Computed values

Within harmonic phonons in HSE06 (as a correction to r2SCAN's), quartz-type aluminum arsenate is found to have an average phonon frequency (HSE06) of 469 1/cm, an E$_{ZPE}$ from HSE06 phonons of 87.3 meV per atom, a lowest phonon frequency at zone-boundary wavevectors that double the primitive cell (HSE06, imaginary taken as negative) of 37 1/cm and a highest phonon wavenumber from the HSE06 hybrid functional of 1061 1/cm.